Task: estimate the PET-MAD, on structures that it relaxed and DFT didn't result for Mo$_{4}$O$_{7}$(010) surface [P$\bar{1}$, no. 2] (remark: on (010), next to Mo).
Answer: barrier to splitting adsorbed H2 by a learned potential, which relaxed the structures 0.34 eV, transition-state energy for splitting H2 by a learned potential, which relaxed the structures -0.32 eV and energy of H2's fragments side by side by a learned potential, which relaxed the structures -0.41 eV